Crystal, Space group, Case, Functional, Remark, Result
wurtzite gallium nitride, -, "substitutional magnesium on the gallium site neighboring a beryllium interstitial, charge +1, atom: Be with 3 N at 1.66 to 1.71 Å, 1 Mg at 2.26 Å and 4 Ga at 2.26 to 2.60 Å, part of the defect", r2SCAN, -, ground-state q_Bader(Be) 1.67 e
4H-silicon carbide, P63mc, "substitutional beryllium on the silicon site neighboring substitutional phosphorus on the carbon site, 4H polytype, charge +1, on the Si site with 4 C at 1.89 to 1.90 Å and the C site with 4 Si at 1.89 Å, atom: Be with 3 C at 1.79 to 1.85 Å and 1 P at 2.13 Å, part of the defect", r2SCAN, the ground state's spin is unsure, ground-state q_Bader(Be) 1.62 e
tetragonal Ti2CN, I41/amd, "interstitial beryllium diffusion, chemically ordered alloy", r2SCAN, -, "Q_B(Be, TS) from Bader charge analysis 1.56 e; Be magnetic moment at the saddle point 0 Bohr magnetons; transition-state relaxation volume 11.3 Å3; closest Be-N contact in the saddle-point configuration 1.51 angstrom; closest Be-C contact in the saddle-point configuration 1.63 angstrom; closest Be-Ti contact in the saddle-point configuration 1.95 angstrom"
Rh, Fm-3m, Be on Rh's site, r2SCAN, -, "q_Bader(Be) 1.50 e; Be site moment, m(Be) 0 Bohr magnetons; shortest beryllium-rhodium distance 2.64 angstrom"
MoC, P-6m2, "Be migration by the vacancy mechanism, on C's site, paired with a vacancy of C", r2SCAN, -, Bader charge on Be in the most stable configuration 1.28 e; Be magnetic moment in the lowest-energy configuration 0 Bohr magnetons; relaxation volume in the lowest-energy state 3.9 Å3; shortest Be-C distance in the lowest-energy state 1.73 angstrom; shortest Be-Mo distance in the lowest-energy state 2.22 angstrom
extra Be atom in porous organosilicate glass (SiCOH) with two methyl groups to three Si, -, "q = 0 e, averaged over the simulation cells", r2SCAN, the glass is a bond-switching model, "atoms-in-molecules charge of Be in the pre-migration state 1.75 e; initial-state total magnetic moment for migration 0.0 Bohr magnetons; minimum Be–neighbour separation at the beginning of the migration path 1.43 angstrom; deformation energy of the glass, initial site of the hop 8.68 eV"
wurtzite BeO, P63mc, "F on O's site next to a vacancy of Be, charge -1", r2SCAN, -, q_Bader(Be) averaged over 2 atoms 3.4 Å from the defect center 1.72 e
cubic Pt (platinum), Fm-3m, Be substituting for Pt at the unstable stacking fault for 1/6[11-2] slip on (111), r2SCAN, -, Bader charge on Be at the site closest to the fault plane 1.63 e; nearest-neighbour distance of Be at the site closest to the fault plane 2.488 angstrom; Bader charge of Be far from the fault 1.63 e; nearest-neighbor distance of Be far from the fault 2.691 angstrom; relaxation volume Ω_rel in the bulk-like region distant from the fault -5.1 Å3